Simulation summary

r2SCAN+rVV10 gives Sn2AsBr (Amm2) (at 2 GPa) a volume of 25.9 Å³/atom.

PBE+U predicts that Mn2SbNbO6 (Cmcm) has a formation energy of -2.30 eV/atom.

MACE-MPA-0 (machine-learned potential) predicts that zinc-blende SiGe (F-43m) (+1.8% shear strain between [110] and [001]) has an energy relative to the unstrained cell of 1.191 meV/atom and a shear stress of 0.982 GPa.

DFT (LDA) gives sulvanite Cu3NbS4 a mean electron effective mass of 1.21 m_e.

DFT-PBEsol predicts that Ti2CrN3 (C2/c) has a net magnetic moment of 0.27 μB/atom.

GW (G0W0 from PBE) predicts that ordered WSe0.5Te1.5 (P3m1) (at p = 6 GPa) has a calculated band gap of 0.65 eV.

DFT-PBEsol gives CaSrTi2O6 (P4/mmm) (remark: doubtful) a hole mass (harmonic mean over directions) of 1.107 m_e.

MS2 predicts that a sheet of WMoO6 (remark: doubtful) has an electron affinity of 6.89 eV.

SevenNet-0 (machine-learned potential) gives Cu2TiSnO6 (R3) a volume of 11.3 Å³/atom.

DFT (LDA) predicts that NbVN2 (Pmm2) has a density of states within about 0.2 eV of the Fermi level of 0.143 states/eV per atom.

MACE-MPA-0 (machine-learned potential) gives Sr2BiTaO6 (P4/mmm) a volume of 15.6 Å³/atom.

DFT-r2SCAN gives alpha-GeTe an energy relative to the rocksalt structure of -33.66 meV/atom.